Simulation summary

## monoclinic BiTeO₄ (Cc, #9), neutral Te antisite on the Bi site (Te_Bi) (8-fold site), 24-atom cell
MS0 results
theoretical largest gap near E_F: 1.489 eV
theoretical HOMO-LUMO gap: 0.000 eV